DFT results

PtIr3 (space group I4/mmm), (1 0 0) face, 7.7 Å thick layer
functional: vdW-DF2
remark: doubtful: it includes the strain energy of another functional's geometry
γ_surf: 2.1 J/m²